1. (111)-oriented rocksalt-TiN/fcc-Al heterointerface with Ti termination on the TiN side, listed from the bottom up, strained by up to 3%, close-packed rows parallel: DFT-r2SCAN (remark: an idealized interface) net Bader charge per unit area on the bottom TiN layer 5.4 e/nm², net charge per unit area of the top Al from Bader analysis -5.4 e/nm²
2. single Br atom on a freestanding h-BN monolayer with one B vacancy: RPBE-D3(0) on r2SCAN+rVV10 geometries (remark: r2SCAN+rVV10 missed the one such barrier measured; the atom probably desorbs more easily than it passes; partly strain, at r2SCAN+rVV10's lattice constant) barrier height for translocation through the sheet starting from where it lands 2.35 eV
3. hydroxylated α-cristobalite SiO2(101) (4.9 single silanols/nm²), bis(ethylcyclopentadienyl)ruthenium adsorbed on a full inhibitor layer of (dimethylamino)trimethylsilane (bound by SiMe3(NMe2) + H* → SiC3H9* + C2H7N; 2.5 per nm²), less one molecule per cell,, 1.63 nm² cell: r2SCAN+rVV10 minimum C(molecule)–H(surface) distance 2.24 Å, precursor Ru height above the top non-hydrogen atom of the undisturbed layer 1.7 Å, q_Bader of the adsorbed molecule 0.02 e
4. one oxygen atom introduced into the amorphous Ta50N32O18 structure, mean over cells, most stable site half filled in equilibrium with ideal triplet O2 gas: RPBE on rescaled r2SCAN geometries (remark: not checked against measurements; a learned potential made the glass) log10 of the gas pressure in bar at 25 °C -108.3, log10 of the gas pressure in bar at 100 °C -84.6, log10 of the gas pressure in bar at 400 °C -42.7
5. one Cu atom on a free-standing 1H-TaS2 sheet with an isolated Ta vacancy, where it lands, in a periodic sheet of 47 atoms: rev-vdW-DF2 adatom-side work function 5.95 eV
6. Ru2Al3 in I4/mmm, chlorine-for-aluminum substitution, the 2a Al site: PBEsol + defect scattering theory (remark: not checked against measurements) direction-averaged residual resistivity per atomic percent in the dilute limit 33.4 μΩ cm per at.%
7. fcc iridium(111) electrodes sandwiching roughly 10 Å of melt-quenched W2N, the lowest in energy of 3 small samples, listed from the bottom up, close-packed rows parallel, the two leads aligned: RPBE (remark: the same calculation in r2SCAN missed its lab check; a learned potential made the glass) unrelaxed work of separation at the weakest rigid cut 3.28 J/m², relaxed W_sep at the weakest rigid cut 3.14 J/m², unrelaxed work of separation of the lower Ir/W2N interface 5.69 J/m², rigid work of separation between the W2N and the upper Ir 5.86 J/m²
8. alpha-AlF3 (01-12), 5-fold coordinated site, top Al atom (originally bonded to 5 F) carrying 2 C2H5 (the surface has 2 F fewer), 1.92 nm² cell: r2SCAN+rVV10 Al Bader charge 2.46 e, total ligand charge from Bader analysis -1.49 e, Δz(Al), outward positive 2.12 Å, shortest bond distance from the Al atom to the surface 1.79 Å, number of remaining Al–surface bonds 2
9. bare (110) face of tungsten, reaction MoO2Cl2 → MoO2Cl* + Cl* at a full inhibitor layer of acetic acid (bound by AcOH → C2H3O2* + ½ H2; 7.4 per nm²), 1.48 nm² cell: r2SCAN+rVV10 (remark: not checked against measurements; from a constrained structure, not a true saddle; the inhibitors move aside, over an unknown barrier) apparent barrier (transition state vs. separated reactants) 0.75 eV
10. a-Al2O3 functionalized with OH at 7.2 groups/nm², N atom (bonded to H and 2 C) of intact adsorbed imidazole, coverage 0.90 per nm²: r2SCAN on r2SCAN+rVV10 geometries (remark: one small patch, and a learned potential made the glass; the surface is metastable, as it has a lower form) Q_Bader of N (ground state) -1.33 e, net Bader charge of the core-ionized nitrogen atom, core-hole charge included -1.24 e, adsorbate Bader electron gain in the core-hole state (overstates charge transfer) 0.10
11. SiO2 on Si3N4, Si atom (bonded to 3 O at 1.65 Å; 1.3 Å from the defect's centre; 0.8 Å into the amorphous SiO2 from the interface) at an O vacancy (charge 0; 0.4 Å into the amorphous Si3N4 from the interface) in a stack: PBEsol ΔSCF on HSE06 geometries (remark: atoms' shifts narrowly missed their lab check; one small model of the interface; the frozen core made Si's shifts 12% too large in test molecules; includes this model's interface dipole) Si 2p binding energy shift relative to the average inside the defect-free amorphous Si3N4 0.67 eV, initial-state part of ΔE_B(Si 2p) w.r.t. the mean E_B of interior sites in amorphous Si3N4 with the defect absent 0.62 eV, Si 2p final-state shift, referenced to the mean peak position in the interior of the pristine amorphous Si3N4 0.05 eV
12. one Cd atom on free-standing monolayer h-BN with a four-atom hole (one B and its three neighbours): rev-vdW-DF2 on r2SCAN+rVV10 geometries (remark: the same calculation in r2SCAN+rVV10 missed its lab check) adsorption energy at the most stable site, relative to the isolated atom (positive = bound) 0.13 eV, saddle-point energy for passing through, measured from the free-atom limit 2.64 eV, energy change from an adatom on the pristine sheet to the most stable site 0.00 eV, energy at the through-sheet saddle point with respect to an adatom on the defect-free sheet 2.77 eV
13. beta-Si3N4 in P63/m, C on N's site next to C on Si's site, charge +1, C1 symmetry: DFT-r2SCAN (remark: the structure may be metastable in r2SCAN) mean distance from C to 3 N neighbours (for the defect's C nearest to N, 84-site cell, one k-point) 1.528 Å, d(C–C) at the defect (84-site cell, 1 k-point) 1.685 Å, total spin magnetic moment 0 μB
14. reactant complex of the gas-phase reaction HfCp2Cl2 + cyclo[OSiH2OSiH2OSiH2] → Hf(OSiH2OSiH2OSiH2Cl)Cp2Cl, singlet; second reactant: a molecular model of a siloxane ring of three Si; surface modeled: silica: ωB97X-D3(BJ) scissile Hf–Cl bond distance 2.42 Å, Mayer bond order for the hafnium–chlorine bond that undergoes cleavage in the reaction 0.94, scissile Si–O bond distance 1.65 Å, Mayer bond order for the silicon–oxygen bond that undergoes cleavage in the reaction 1.08, Hf-O internuclear distance for the bond formed in going from reactants to products 4.83 Å, Mayer bond order for the hafnium–oxygen bond established in the course of the reaction 0.00
15. In-Ga-Zn oxide (amorphous, 1:3:6 metal atomic ratio), O atom (bonded to 2 Ga and 1 Zn; 3.50 Å from the defect) at interstitial H (charge +1; as a hydroxyl; nearest metals Zn at 2.5 Å, Zn at 2.5 Å, In at 2.7 Å, Ga at 2.9 Å and Zn at 3.0 Å): LAK on r2SCAN geometries (remark: such values missed their lab check; a learned potential made the glass; the structure isn't a minimum in HSE06) ¹⁷O QCC (C_Q) 5.20 MHz
16. Mo(CH3NCH2)(ads) → Mo(ads) + CH3NCH2(ads) on Mo(321): optB88-vdW//rev-vdW-DF2 (remark: the same calculation in rev-vdW-DF2 missed its lab check; an earlier saddle may be higher) activation energy from the adsorbed reactant 0.28 eV
17. In-Ga-Zn oxide (amorphous, 4:1:1 metal atomic ratio), O atom (bonded to 3 In; 3.88 Å from the defect) at interstitial H (charge -1; as a hydroxyl; nearest metals Ga at 2.5 Å, Zn at 2.7 Å, In at 2.7 Å, Zn at 3.1 Å and In at 3.2 Å): DFT-r2SCAN (remark: not checked against measurements; a learned potential made the glass; it may ionize in a larger cell; metals trap two of the electrons, and in HSE06 such forms are almost never as stable as charge +1; without the cell's charged background, about 0.2 eV higher per unit of positive charge; with the core hole its sign may differ) O 1s binding energy shift in the initial-state approximation, relative to the O mean in the pristine film -0.39 eV, initial-state contribution to the O 1s binding energy shift, referenced to the same atom with no defect present 0.00 eV
18. wurtzite GaN in P63mc, Br on N's site, charge +2: DFT-PBEsol minimum principal value of the onsite force-constant tensor Φ_ii of the bromine atom 10.9 eV/Å², intermediate principal on-site spring constant k_mid of bromine 10.9 eV/Å², on-site spring constant k_max of bromine in the direction of greatest stiffness 11.0 eV/Å²
19. HfO2 (polar orthorhombic Pca2₁) doped with Ba on 6.25% of the cation sublattice and charge-balanced by vacancies on 3.12% of O sites, (001) film at 0% biaxial strain, one quasi-random Hf30Ba2O62 cell: r2SCAN+rVV10 V per cation 33.76 Å^3, average polar anion displacement relative to the fluorite structure 0.294 Å, σ_in-plane, mean (+ tensile, − compressive) 0.0 GPa
20. anti-CdI2-type Ti2O in P-3m1, r2SCAN structure: HSE06 + Boltzmann transport with a constant mean free path (remark: not checked against measurements) orbital MR (B ⊥ I, Bλ = 100 T nm, three-axis average) 0.61 %, orbital MR (B ⊥ I, Bλ = 1000 T nm, three-axis average) 20 %, longitudinal Lorentz-force magnetoresistance Δρ/ρ_0 (three-axis mean, B × mean free path = 100 T nm) 0.32 %, longitudinal Lorentz-force magnetoresistance Δρ/ρ_0 (three-axis mean, B × mean free path = 1000 T nm) 9.7 %
21. amorphous Ta2O5 with 4.7 OH per 100 Å² of surface, H2 adsorbed on a full inhibitor layer of acetic acid (bound by AcOH + OH* → C2H3O2* + H2O; 3.9 per nm²), 1.27 nm² cell, gas at 10 Pa: transition-state theory on rev-vdW-DF2//r2SCAN+rVV10 (remark: r2SCAN+rVV10 missed its lab check on layers' densities and losses; one patch of a glass that a learned potential made; the reference surface relaxed to a lower form; the slab has a lower form) log10 of the equilibrium fractional coverage by the intact molecule at 250 °C, ignoring reactions -7.7
22. p(2×2) asymmetric-dimer model of clean Si(100), one impact of a neutral 75 eV Ar atom, incident along the normal, aimed at a point 0.1 Å from the highest Si atom, on a line that passes 0.10 Å from Si at the top and 1.82 Å from Si 1.4 Å below the top, slab at 0 K, at the moment of the greatest force on the projectile: r2SCAN molecular dynamics (remark: one trajectory, not a mean) force acting on the projectile 123.4 eV/Å, projectile distance to the closest silicon atom 1.25 Å, height of the topmost host atom minus that of the projectile -0.96 Å, E_k(projectile) 21.25 eV
23. diffusion of the Si vacancy along the coincidence interface of C54 TiSi2(001) with two sheets of graphene, matched at 1:4 surface cells, rotated by 0.1°, graphene strained by -2.8% and -3.4%, with a the shortest axis and c the longest: RPBE+D4 (remark: the same calculation in r2SCAN missed its lab check; an idealized interface; its dispersion energy is unsure) activation energy for migration along [110] 1.08 eV, E_a for in-plane migration perpendicular to [110] 1.08 eV, migration barrier along the easiest direction, referenced to bulk 0.51 eV, migration barrier in the easiest direction minus the bulk's, plus the segregation energy -1.71 eV
24. zinc-blende SiGe in F-43m, vacancy–antimony complex (v_Ge–Sb_Si), an ordered alloy, net spin 1 μB at charge 0 and 0 μB at charge -1: DFT-r2SCAN (remark: the same atoms are lower as another defect; may be a broken-symmetry spin state; it has rearranged away from the named sites; a lower electronic state was found; such values missed their lab check) reorganization energy in charge state -1, from the optimized geometry of charge state 0 0.03 eV